- BiNiO$_3$ (bismuth nickel oxide) (P2$_1$/m): r²SCAN+U magnetic moment 0.0 Bohr magnetons per atom
- EuAu$_3$(CN)$_6$·3H$_2$O (P6$_3$/mcm): r²SCAN+rVV10 Pugh's ratio B/G 3.68, longitudinal sound velocity 3.37 km s⁻¹, transverse sound velocity 1.51 km s⁻¹, average speed of sound 1.70 km s⁻¹, Θ$_D$ 215 K, glass limit of κ$_{lat}$ 0.64 W/m·K